DFT results

PtGeTe [Pca2_1, #29], neutral Te on the Ge site (Te_Ge), 24-atom supercell, elemental reference states; AM05 (remark: doubtful: it includes the strain energy of another functional's geometry); defect formation energy 1.2 eV
SnZnSeTe, neutral Se vacancy in a sheet, 36-atom cell, from the pure elements; r2SCAN+SOC (remark: doubtful: it includes the strain energy of another functional's geometry); defect formation energy 3.4 eV
Ga2AlAs2Sb [Pm], neutral Al vacancy (next to 3 As and 1 Sb), 24-atom cell, from the pure elements; WC (remark: doubtful: it includes the strain energy of another functional's geometry); defect formation energy 2.8 eV
AuAg [P-3m1], neutral Ag vacancy, 36-atom cell, Au-rich; DFT (r2SCAN); defect formation energy 0.6 eV
A-type promethium sesquioxide, neutral Li interstitial (Li_i), Pm-rich case, periodic cell with 30 atoms; DFT (r2SCAN); defect formation energy 2.0 eV
Ta2VFe3 [R-3m, #166], neutral vanadium on the Fe site, 24-atom supercell, elemental reference states; PET-OMat-S (machine-learned potential); defect formation energy 0.2 eV
Pt12AgZn3 [P4/mmm], neutral Pt vacancy (site 3 of 5), 32-atom cell, from the pure elements; PET-OMAD-S (machine-learned potential); defect formation energy 1.4 eV
Sn3Ge3Se2Te4 [P1, #1], neutral Te vacancy (V_Te) (site 3 of 4), 24-atom supercell, elemental reference states; MACE-MPA-0 (machine-learned potential) (remark: doubtful: it includes the strain energy of another functional's geometry); defect formation energy 1.8 eV
Pt5Zn6 [Immm, #71], neutral Pt on the Zn site (Pt_Zn) (12-fold site), Zn-rich case, periodic cell with 33 atoms; MACE-MPA-0 (machine-learned potential); defect formation energy 2.0 eV
CdHg3ZnS5 [Cm, #8], neutral Hg on the S site (Hg_S) (site 1 of 5), 30-atom supercell, elemental reference states; r2SCAN+D3(BJ)-ATM; defect formation energy 4.2 eV
Ru2GeSi [Fm-3m], neutral Si vacancy, 32-atom cell, from the pure elements; hybrid DFT (HSE06) (remark: doubtful: it includes the strain energy of another functional's geometry); defect formation energy 1.7 eV
Sr2Au3Ga6 [P31m], neutral Au vacancy, 33-atom cell, from the pure elements; DFT (LDA) (remark: doubtful: it includes the strain energy of another functional's geometry); defect formation energy 1.5 eV
Y4N2STe2 [C2/m, #12], neutral Te vacancy (V_Te), 27-atom supercell, elemental reference states; SevenNet-l3i5 (machine-learned potential); defect formation energy 2.4 eV
Zr2N2O [I4/mmm, #139], neutral Zr self-interstitial (Zr_i), 25-atom supercell, elemental reference states; MACE-MPA-0 (machine-learned potential); defect formation energy 0.4 eV
Ti3Fe2Al [P4/mmm, #123], neutral Ti on the Al site (Ti_Al), 24-atom supercell, elemental reference states; vdW-DF-C09 (remark: doubtful: it includes the strain energy of another functional's geometry); defect formation energy 0.5 eV
K2MgC2O6 [R-3m], neutral C vacancy, 33-atom cell, from the pure elements; DFT-PBEsol; defect formation energy 10.1 eV
K2HSBr [P2_1/m, #11], neutral Ne interstitial (Ne_i), 40-atom supercell, elemental reference states; PET-MAD-S 1.6 (machine-learned potential); defect formation energy 0.6 eV
Li2Cd2PSb [R3m], neutral Cd interstitial, 24-atom cell, from the pure elements; hybrid DFT (HSE06) (remark: doubtful: it includes the strain energy of another functional's geometry); defect formation energy 2.3 eV
IrCu2Al3 [P4/mmm, #123], neutral Al on the Cu site (Al_Cu), 24-atom supercell, elemental reference states; PET-OMat-S (machine-learned potential); defect formation energy 1.2 eV
In2Al2N3P [Pm, #6], neutral N vacancy (V_N) (site 1 of 3), 32-atom supercell, elemental reference states; vdW-DF (remark: doubtful: it includes the strain energy of another functional's geometry); defect formation energy 0.8 eV
CdSn5Se6 [C2/m, #12], neutral Se vacancy (V_Se) (site 1 of 2), 36-atom supercell, elemental reference states; DFT (LDA) (remark: doubtful: it includes the strain energy of another functional's geometry); defect formation energy 1.6 eV
GeSi11 [Fmm2, #42], neutral Si vacancy (V_Si) (site 5 of 8), Ge-rich case, periodic cell with 36 atoms; MACE-MPA-0 (machine-learned potential); defect formation energy 2.5 eV
NbMoSe4 [R3m, #160], neutral Nb on the Mo site (Nb_Mo), 24-atom supercell, elemental reference states; rVV10; defect formation energy -0.6 eV
TaMo3 [P4/mmm, #123], neutral Ta on the Mo site (Ta_Mo) (site 2 of 4), Mo-rich case, periodic cell with 32 atoms; r2SCAN+SOC; defect formation energy -0.1 eV
PdNb2S6 [C2/m, #12], neutral S vacancy (V_S) (site 1 of 3), 27-atom supercell, elemental reference states; SevenNet-0 (machine-learned potential) (remark: doubtful: it includes the strain energy of another functional's geometry); defect formation energy 1.4 eV
Ca3Bi2Sb [P-31m, #162], neutral Sb self-interstitial (Sb_i), 36-atom supercell, elemental reference states; hybrid DFT (HSE06) (remark: doubtful: it includes the strain energy of another functional's geometry); defect formation energy 1.0 eV
Pt4Ni3Al2 [C2/m, #12], neutral Al on the Ni site (Al_Ni) (next to 3 Al, 3 Ni and 6 Pt), 36-atom supercell, elemental reference states; DFT-PBEsol; defect formation energy -1.5 eV
Nb3Mo3CoAl [R3, #146], neutral N interstitial (N_i), 32-atom supercell, elemental reference states; SevenNet-0 (machine-learned potential); defect formation energy -0.4 eV
SrPt2Cd4 [P4_2/mnm, #136], neutral Sr vacancy (V_Sr), 28-atom supercell, elemental reference states; MS-PBEl (remark: doubtful: it includes the strain energy of another functional's geometry); defect formation energy 3.7 eV
Mg2Sc3Hf [P4/mmm, #123], neutral Hf vacancy (V_Hf), 24-atom supercell, elemental reference states; DFT-PBEsol; defect formation energy 2.7 eV
Mg2AgGeTe4 [I-42m], neutral Ag vacancy, 32-atom cell, from the pure elements; hybrid DFT (HSE06) (remark: doubtful: it includes the strain energy of another functional's geometry); defect formation energy -0.1 eV
CsTiO6I [P312, #149], neutral O self-interstitial (O_i), 27-atom supercell, elemental reference states; r2SCAN+D3(BJ); defect formation energy 0.9 eV